Calculated properties

the aqueous cleavage of the Sn-O bond of Sn(OH)3-OSn(OH)3 (a cluster model of SnO2) by oxalic acid, 3 further explicit waters, etchant at 1 mol/L, a path on which the metal first binds the new group by LC-ωPBE-D3(BJ)/SMD//B3LYP-D4 (remark: this method missed its lab check; includes the metal's uptake of water; the metal may hold too few waters; forms with a further bridge, which can be much lower, were left out) -> Gibbs free energy of the third intermediate (bond intact, new non-water ligand on the metal) relative to the separated reactants at 25 °C -153.8 kJ/mol, ΔG(separated reactants → product complex) at 25 °C -103.9 kJ/mol
gas-phase electron-impact dissociative ionization e + WHCl4 → WHCl3⁺ + Cl + 2e by ωB97M-V//ωB97X-D3(BJ) (remark: not checked against measurements) -> thermodynamic threshold energy at 0 K 11.13 eV
gaseous MoO2Cl2(AsH3), name: (arsine)dichlorodioxomolybdenum by ωB97M-V//ωB97X-D3(BJ) -> weight of Mo-centered 4d orbitals in the fragmented anion's excess-electron orbital 60 %, weight of Cl-centered 3p orbitals in the fragmented anion's excess-electron orbital 17 %, weight of O-centered 2p orbitals in the fragmented anion's excess-electron orbital 17 %, contribution from outside the free atoms' occupied shells to the added electron's orbital in the fragmented anion 6 %, root-mean-square radius of the orbital occupied by the excess electron in the dissociated anion 1.6 Å
Al (Fm-3m), free-standing 0.69 nm thick (111) film, 3 atomic layers, with 7.3 F atoms/nm² adsorbed in an ordered layer on the top face, 300 K, current along [1-21] by PBEsol on rescaled r2SCAN geometries (remark: not checked against measurements; partly reconstructed from the ideal cut) -> conductance per unit width in the ballistic limit 13.8 G₀/nm, Sharvin conductance per unit area 1.54 ×10¹⁵ S/m², area-normalized ballistic conductance relative to bulk 1.03, electrical conductivity normalized to the bulk value for the same constant relaxation time 0.907, ballistic conductance ratio G/G_clean (same crystallographic direction) 1.22